[HSE06] monoclinic Ga₂O₃, (Cl_O + C_O) complex, charge 0, spin 1/2, on the O site with 3 Ga at a mean 1.91 Å and the O site with 4 Ga at a mean 2.01 Å, about Cs symmetry, nucleus: O with 3 Ga at 1.83 to 1.96 Å, 2.85 Å from the atom with the most spin, mean of 2 alike (remark: this charge is never the stable one): ¹⁷O principal hyperfine coupling constant (smallest in magnitude) = -14.5 MHz, ¹⁷O A-tensor eigenvalue of intermediate magnitude = -14.5 MHz, largest-magnitude principal value of the ¹⁷O hyperfine tensor = -27.3 MHz, core-polarisation term of the isotropic ¹⁷O HFCC = 3.06 MHz
[r2SCAN ΔSCF on r2SCAN+rVV10 geometries] amorphous HfO₂ with 6.7 F atoms/nm², Cl atom (bonded to Al) of intact adsorbed AlCl3, surface concentration Γ = 0.84 nm⁻² (remark: not checked against measurements; one small patch, and a learned potential made the glass; the surface is metastable, as it has a lower form): Cl 2p3/2 BE shift (reference: Cl attached to Al in AlCl₃ vapor) = -0.82 eV, Cl 2p3/2 BE shift, initial-state part (reference: Cl bonded to Al in gas-phase AlCl₃) = 0.14 eV, Cl 2p3/2 core-level shift minus its initial-state part, relative to Cl bonded to Al in gas-phase AlCl₃ = -0.96 eV
[r2SCAN+rVV10] HfO₂ in the polar orthorhombic Pca2_1 structure with Al replacing 6.25% and Gd replacing 6.25% of the cations, charge-balanced by vacancies on 3.12% of the O sites, σ = 0, Hf₂₈Al₂Gd₂O₆₂ SQS (one configuration), lowest path found for P reversal of 32 f.u., no constraint on the path (remark: not checked against measurements; the polar phase is strongly distorted; the saddle is unconfirmed): polarisation switching barrier = 28.7 meV per formula unit
[r2SCAN] Mo interstitial in a-MgAl₂O₄, charge state +3, averaged over the lowest-energy site in each cell (remark: a learned potential made the glass): q_Bader(Mo) = 1.90 e, net magnetic moment (spin) = 3 μB